compound & system & functional & remark & result \\
\hline
β-Si3N4 (0001) surface with NH2 and NH densities of 6.0 and 6.0 nm⁻², respectively & reaction N-AlMe2* + NH3 → N-AlMe(NH2)* + CH4 (co-reactant's ligand exchange; following N-H* + AlMe3 → N-AlMe2* + CH4; the grafted Al is bonded to one N and two NH2 of the surface), surface supercell of 1.50 nm² & transition-state theory on ωB97M-V//r2SCAN+rVV10 & r2SCAN+rVV10 missed its lab check on barriers & log10 of the rate of crossing the barrier in s⁻¹ (from the gas at 1 Torr, per free site, 100 °C) -17.0; log10 of the rate of crossing the barrier in s⁻¹ (from the gas at 1 Torr, per free site, 200 °C) -13.0; log10 of the rate of crossing the barrier in s⁻¹ (from the gas at 1 Torr, per free site, 300 °C) -10.3; log10 of the rate of crossing the barrier in s⁻¹ (from the gas at 1 Torr, per free site, 400 °C) -8.4; log10 of the rate constant of crossing the barrier in s⁻¹ (from the adsorbed state, 100 °C) -11.1; log10 of the rate constant of crossing the barrier in s⁻¹ (from the adsorbed state, 200 °C) -6.2 \\
hexagonal lanthanum(III) oxide & point defect N_O, defect charge -1, O site with CN = 4, host d(O–La) = 2.37–2.45 Å & r²SCAN & such values missed their lab check & initial-state O 1s binding-energy shift from the perfect crystal (mean over 3 atoms 3.0 Å from the defect's centre) -0.12 eV; initial-state O 1s binding-energy shift from the perfect crystal (mean over 3 atoms 3.2 Å from the defect's centre) -0.13 eV; initial-state O 1s binding-energy shift from the perfect crystal (mean over 4 atoms 3.9 Å from the defect's centre) -0.10 eV \\